Calculated properties

With HSE06 on r²SCAN geometries, we obtain for a Zn atom (bonded to 4 O; 3.77 Å from the defect) at interstitial H (charge +1; as a hydroxyl; nearest metals Zn at 2.3 Å, Ga at 2.6 Å, Ga at 2.7 Å, In at 2.9 Å and Zn at 2.9 Å) in a-In–Ga–Zn–O with cation ratio In:Ga:Zn = 1:1:4 (remark: such values missed their lab check; a learned potential made the glass) a quadrupole coupling C_Q of ⁶⁷Zn of -22.4 MHz.
Calculations on a Zn atom (bonded to 4 O at 1.94 to 2.07 Å) in amorphous ternary oxide containing indium and zinc in a mole ratio of 1 to 2 (defect-free, quenched sample 7) with r2SCAN (remark: such values missed their lab check; a learned potential made the glass) yield a quadrupole coupling C_Q of ⁶⁷Zn of 12.5 MHz and a field-gradient asymmetry η of 0.70.
Calculations on a Zn atom (bonded to 4 O; 3.30 Å from the defect) at an O vacancy holding one H (charge +1; as H on metal; the missing O was bonded to 2 Ga and 1 Zn; nearest metals Ga at 1.6 Å, Ga at 2.0 Å, Zn at 2.5 Å, Zn at 3.1 Å and Zn at 3.3 Å) in amorphous ternary oxide containing gallium and zinc in a mole ratio of 1 to 1 with r2SCAN (remark: such values missed their lab check; a learned potential made the glass) yield a quadrupole coupling C_Q of ⁶⁷Zn of -29.6 MHz and a field-gradient asymmetry η of 0.42.
With LAK on r²SCAN geometries, we obtain for a Zn atom (bonded to 4 O; 2.40 Å from the defect) at interstitial H (charge -1; as a hydroxyl; nearest metals Zn at 2.4 Å, Zn at 2.4 Å, Zn at 2.4 Å, Zn at 2.6 Å and Zn at 2.7 Å) in amorphous ternary oxide containing indium and zinc in a mole ratio of 1 to 5 (remark: such values missed their lab check; a learned potential made the glass; metals trap two of the electrons, and in HSE06 such forms are almost never as stable as charge +1; includes a lasting rearrangement of the glass; the sign means little, as η is near 1) a quadrupole coupling C_Q of ⁶⁷Zn of 23.3 MHz.
With LAK on r²SCAN geometries, we obtain for a Zn atom (bonded to 4 O; 2.30 Å from the defect) at interstitial H (charge +1; as a hydroxyl; nearest metals Zn at 2.3 Å, Zn at 2.3 Å, Zn at 2.5 Å, Zn at 2.6 Å and Zn at 2.6 Å) in amorphous ternary oxide containing gallium and zinc in a mole ratio of 1 to 5 (remark: such values missed their lab check; a learned potential made the glass) a quadrupole coupling C_Q of ⁶⁷Zn of 28.2 MHz.
With LAK on r²SCAN geometries, we obtain for a Zn atom (bonded to 4 O; 3.30 Å from the defect) at an O vacancy holding two H (charge 0; as two H on metals; the missing O was bonded to 2 In and 2 Zn; nearest metals In at 2.0 Å, Zn at 2.0 Å, Zn at 2.2 Å, In at 2.7 Å and Ga at 3.3 Å) in InGaZnO4 quenched into the amorphous state at 3 K ps⁻¹ (remark: such values missed their lab check; a learned potential made the glass) a quadrupole coupling C_Q of ⁶⁷Zn of -17.5 MHz.
With LAK on r²SCAN geometries, we obtain for a Zn atom (bonded to 3 O and 1 H; to 4 O without the defect; 1.66 Å from the defect) at an O vacancy holding one H (charge -1; as H on metal; the missing O was bonded to 1 In, 1 Ga and 2 Zn; nearest metals In at 2.0 Å, Zn at 2.0 Å, Zn at 2.1 Å, Ga at 2.2 Å and Zn at 3.4 Å) in a-In–Ga–Zn–O with cation ratio In:Ga:Zn = 1:1:2 (remark: such values missed their lab check; a learned potential made the glass; metals trap two of the electrons, and in HSE06 such forms are almost never as stable as charge +1) a quadrupole coupling C_Q of ⁶⁷Zn of -20.1 MHz.
Calculations on a Zn atom (bonded to 4 O; 3.48 Å from the defect) at interstitial H (charge -1; as a hydroxyl; nearest metals Ga at 2.4 Å, In at 2.7 Å, Ga at 3.0 Å, Ga at 3.3 Å and Ga at 3.4 Å) in a-In–Ga–Zn–O with cation ratio In:Ga:Zn = 1:4:1 with LAK on r²SCAN geometries (remark: such values missed their lab check; a learned potential made the glass; metals trap two of the electrons, and in HSE06 such forms are almost never as stable as charge +1; includes a lasting rearrangement of the glass) yield a quadrupole coupling C_Q of ⁶⁷Zn of -29.6 MHz.
Calculations on a Zn atom (bonded to 5 O at 1.95 to 2.33 Å) in amorphous ternary oxide containing gallium and zinc in a mole ratio of 5 to 1 (defect-free, quenched sample 4) with HSE06 on r²SCAN geometries (remark: such values missed their lab check; a learned potential made the glass; the sign means little, as η is near 1) yield a quadrupole coupling C_Q of ⁶⁷Zn of -13.2 MHz.
With LAK on r²SCAN geometries, we obtain for a Zn atom (bonded to 3 O; to 4 O without the defect; 2.80 Å from the defect) at an O vacancy holding two H (charge +2; as one H on metal and a hydroxyl; the missing O was bonded to 1 Ga and 3 Zn; nearest metals Ga at 1.7 Å, Zn at 2.3 Å, Zn at 2.8 Å, Zn at 3.0 Å and Zn at 3.4 Å) in amorphous Ga-Zn oxide (Ga:Zn = 1:2) (remark: such values missed their lab check; a learned potential made the glass) a quadrupole coupling C_Q of ⁶⁷Zn of 49.7 MHz.
With HSE06 on r²SCAN geometries, we obtain for a Zn atom (bonded to 3 O and 1 H; to 4 O without the defect; 1.84 Å from the defect) at an O vacancy holding one H (charge +1; as H on metal; the missing O was bonded to 2 In and 2 Zn; nearest metals Zn at 1.9 Å, Zn at 2.2 Å, In at 2.4 Å, In at 2.4 Å and Zn at 3.1 Å) in amorphous ternary oxide containing indium and zinc in a mole ratio of 1 to 3 (remark: such values missed their lab check; a learned potential made the glass; the sign means little, as η is near 1) a quadrupole coupling C_Q of ⁶⁷Zn of 22.4 MHz.
Calculations on a Zn atom (neighbours O at 1.94, 1.96, 2.06 and 2.10 Å; nearest metal Zn at 2.93 Å; 3.77 Å from the defect) at interstitial H (charge +1; as a hydroxyl; nearest metals Zn at 2.4 Å, In at 2.5 Å, Zn at 2.5 Å, In at 2.9 Å and Zn at 3.1 Å) in amorphous In-Zn oxide (In:Zn = 2:1) with HSE06 on r²SCAN geometries (remark: such values missed their lab check; a learned potential made the glass) yield a quadrupole coupling C_Q of ⁶⁷Zn of 33.6 MHz and a field-gradient asymmetry η of 0.56.
With LAK on r²SCAN geometries, we obtain for a Zn atom (bonded to 4 O; 3.46 Å from the defect) at interstitial H (charge -1; as H on metal; nearest metals In at 1.8 Å, In at 1.9 Å, Zn at 2.2 Å, Zn at 3.5 Å and In at 3.5 Å) in amorphous ternary oxide containing indium and zinc in a mole ratio of 5 to 1 (remark: such values missed their lab check; a learned potential made the glass; usually not the lowest form at this charge) a quadrupole coupling C_Q of ⁶⁷Zn of -17.2 MHz.
Calculations on a Zn atom (neighbours O at 1.92, 1.98 and 1.99 Å; H at 1.63 Å; nearest metal In at 3.15 Å; 1.63 Å from the defect) at interstitial H (charge -1; as H on metal; nearest metals Zn at 1.6 Å, In at 1.9 Å, In at 2.3 Å, Zn at 3.0 Å and Zn at 3.5 Å) in a-In–Ga–Zn–O with cation ratio In:Ga:Zn = 3:1:1 with r2SCAN (remark: such values missed their lab check; a learned potential made the glass; usually not the lowest form at this charge) yield a quadrupole coupling C_Q of ⁶⁷Zn of 17.2 MHz and a field-gradient asymmetry η of 0.51.
With HSE06 on r²SCAN geometries, we obtain for a Zn atom (with a share of the trapped electrons; neighbours O at 1.93, 1.97 and 2.16 Å; nearest metal Ga at 2.37 Å; 4.59 Å from the defect) at an O vacancy holding one H (charge -1; as H on metal; the missing O was bonded to 2 Ga and 1 Zn; nearest metals Zn at 1.8 Å, Ga at 1.8 Å, Ga at 2.4 Å, Ga at 3.0 Å and Ga at 3.2 Å) in amorphous ternary oxide containing gallium and zinc in a mole ratio of 2 to 1 (remark: such values missed their lab check; a learned potential made the glass; it may ionize in a larger cell; metals trap two of the electrons) a quadrupole coupling C_Q of ⁶⁷Zn of 14.2 MHz and a field-gradient asymmetry η of 0.69.
Calculations on a Zn atom (bonded to 4 O at 1.94 to 2.03 Å) in a-In–Ga–Zn–O with cation ratio In:Ga:Zn = 2:1:2 (defect-free, quenched sample 5) with r2SCAN (remark: such values missed their lab check; a learned potential made the glass) yield a quadrupole coupling C_Q of ⁶⁷Zn of 26.3 MHz and a field-gradient asymmetry η of 0.20.
Calculations on a Zn atom (bonded to 4 O; 3.57 Å from the defect) at an O vacancy holding one H (charge +1; as H on metal; the missing O was bonded to 1 In, 1 Ga and 2 Zn; nearest metals Zn at 1.8 Å, Zn at 1.9 Å, In at 2.2 Å, Ga at 2.3 Å and Zn at 3.4 Å) in a-In–Ga–Zn–O with cation ratio In:Ga:Zn = 2:1:3 with LAK on r²SCAN geometries (remark: such values missed their lab check; a learned potential made the glass) yield a quadrupole coupling C_Q of ⁶⁷Zn of -20.2 MHz.
With r2SCAN, we obtain for a Zn atom (bonded to 5 O at 1.98 to 2.22 Å) in a-In–Ga–Zn–O with cation ratio In:Ga:Zn = 3:2:1 (defect-free, quenched sample 6) (remark: such values missed their lab check; a learned potential made the glass) a quadrupole coupling C_Q of ⁶⁷Zn of -8.3 MHz and a field-gradient asymmetry η of 0.34.
Calculations on a Zn atom (neighbours O at 1.91, 1.95 and 2.08 Å; H at 1.71 Å; nearest metal Zn at 2.58 Å; 1.71 Å from the defect) at an O vacancy holding two H (charge 0; as two H on metals; the missing O was bonded to 4 Zn; nearest metals Zn at 1.8 Å, Zn at 2.1 Å, Zn at 2.4 Å, Zn at 2.8 Å and Ga at 3.4 Å) in amorphous In-Ga-Zn oxide (In:Ga:Zn = 1:3:6) with r2SCAN (remark: such values missed their lab check; a learned potential made the glass) yield a quadrupole coupling C_Q of ⁶⁷Zn of -21.6 MHz and a field-gradient asymmetry η of 0.60.
With HSE06 on r²SCAN geometries, we obtain for a Zn atom (bonded to 4 O; 2.41 Å from the defect) at interstitial H (charge -1; as H on metal; nearest metals Ga at 1.6 Å, Zn at 2.3 Å, Zn at 2.4 Å, Ga at 2.7 Å and Zn at 3.1 Å) in a-In–Ga–Zn–O with cation ratio In:Ga:Zn = 1:3:2 (remark: such values missed their lab check; a learned potential made the glass; usually not the lowest form at this charge) a quadrupole coupling C_Q of ⁶⁷Zn of -22.7 MHz.
Calculations on a Zn atom (bonded to 3 O; to 4 O without the defect; 1.67 Å from the defect) at an O vacancy (charge 0; the missing O was bonded to 1 In and 2 Zn; nearest metals Zn at 1.4 Å, Zn at 1.7 Å, In at 1.9 Å, Zn at 3.4 Å and Zn at 3.5 Å) in amorphous ternary oxide containing indium and zinc in a mole ratio of 1 to 1 with r2SCAN (remark: such values missed their lab check; a learned potential made the glass) yield a quadrupole coupling C_Q of ⁶⁷Zn of -6.2 MHz and a field-gradient asymmetry η of 0.53.
Calculations on a Zn atom (bonded to 4 O at 1.91 to 2.10 Å) in amorphous In-Ga-Zn oxide (In:Ga:Zn = 1:2:1) (defect-free, quenched sample 6) with r2SCAN (remark: such values missed their lab check; a learned potential made the glass) yield a quadrupole coupling C_Q of ⁶⁷Zn of 23.5 MHz and a field-gradient asymmetry η of 0.57.